clean (100) surface of TiN, MoO2Cl2 adsorbed on a full inhibitor layer of acetylacetone (enol) (bound by Hacac → C5H7O2* + ½ H2; 3.4 per nm²), surface cell area 1.78 nm² / transition-state theory on r2SCAN+rVV10 (remark: not checked against measurements; the adsorbed precursor is ionized, so this holds only at about one per cell; with estimated vibrations) / Arrhenius activation energy of molecular desorption (400 °C): 0.95 eV / log10 of the prefactor of molecular desorption in s⁻¹ (400 °C): 16.4 / log10 of the rate constant of molecular desorption in s⁻¹ (250 °C): 7.3 / log10 of the rate constant of molecular desorption in s⁻¹ (400 °C): 9.3 / log10 of the rate constant of molecular desorption in s⁻¹ (550 °C): 10.6
free-standing HfO2(111) (cubic P-43m parent phase, thickness of 5 cation layers), 44 Å² surface cell, 2 O swapped for NH on each of the top and bottom faces / PBEsol on r2SCAN+rVV10 geometries (remark: not checked against measurements) / energy of the crystal that it was cut from relative to the bulk monoclinic (P21/c) phase: 155.8 meV per cation
oxygen replacing one tantalum atom 0.6 Å below the nitrogen-terminated (10-11) face of ε-phase TaN, O displaced from the lattice site after relaxation / rev-vdW-DF2 (remark: this method missed its lab check on pure metals; metastable, as the impurity lies over 1 eV lower away from the site; reference state: metastable, as a structure with a displaced host atom lies over 1 eV lower) / segregation energy (from the like site 3.7 Å deep, negative if this site is favored): -2.57 eV
F-43m SiGe host with gallium incorporated at 3.7% of the germanium lattice positions (8.7×10²⁰ cm⁻³), periodically doped ordered alloy, neutral impurities, r2SCAN cell parameters from before doping / r²SCAN (remark: not checked against measurements) / mean linear lattice strain if the cell were freed: 0.017 % / linear lattice strain per dopant density: 0.20 Å³ / theoretical change in the band gap from the dopants' lattice strain alone: 0.001 eV
solid Al(OtBu)3(C2H7N) (C2H7N has SMILES CNC), molecular crystal, SG P21/c, 4 f.u./primitive cell, hypothetical packing from the Ga analog, disordered structure modeled as ordered / rev-vdW-DF2 / mean Al-O bond length: 1.741 Å / mean Al-N bond length: 1.987 Å / shortest intermolecular O-H contact: 1.97 Å / shortest intermolecular H-H contact: 2.14 Å / shortest intermolecular C-H contact: 2.79 Å / shortest intermolecular Al-N contact: 4.04 Å
added Ru atom in a-Zn2SiO4, averaged over cells with only the lowest-energy site of each counted / DD-PBE0 on r2SCAN geometries (remark: not checked against measurements; a learned potential made the glass; charge or spin leaves the guest in some cells; an electronic state is unsure) / transition level above valence band (0/-1): 5.24 eV
dried amorphous SiO2 with strained, exposed Si sites, 1.4 free OH/nm² and adsorbed SF6, molecularly adsorbed at 0.69 per nm² / r2SCAN+rVV10 (remark: one small patch, and a learned potential made the glass; the surface is metastable, as it has a lower form) / net Bader charge on the adsorbate: -0.02 e / vacuum level shift on adsorption: -0.06 eV
4H-SiC (P63mc), Al on Si's site next to a vacancy of C, 4H polytype, charge -2, spin 1/2, on the hexagonal site of Si and the quasi-cubic site of C, about Cs symmetry, nucleus: Si with 4 C at 1.87 to 1.90 Å, 3.13 Å from the atom with the most spin, mean of 2 alike / HSE (remark: rough, as it's sensitive to the k-mesh; the isotropic part lacks core polarization) / isotropic ²⁹Si hyperfine coupling a: -9.99 MHz / axial ²⁹Si hyperfine coupling b (A∥ = a + 2b): -2.33 MHz